At the PBEsol level, YCuAl (#189) (r2SCAN structure) shows an average Fermi velocity of 4.05 ×10⁵ m/s.
At the LAK level, LuPtAl (#62) (r2SCAN structure, axes b < a < c) shows an average Fermi velocity of 5.96 ×10⁵ m/s.
According to HSE06, Ir₂Al₉ (#14) (r2SCAN structure, axes a < b < c) has an average Fermi velocity of 6.44 ×10⁵ m/s.
At the r²SCAN level, PtGa (P213) (r2SCAN structure) shows an average Fermi velocity of 5.77 ×10⁵ m/s.